First-principles data

Q: What does PBEsol give for Cl$_6$MgV in R$\bar{3}$ (same cell size and shape as MgCrCl$_6$)?
A: The average distance from each atom to its closest neighbor is 2.315 Å and the ⟨d$_{NN}$⟩ (V site, 6-fold coordination) is 2.291 Å.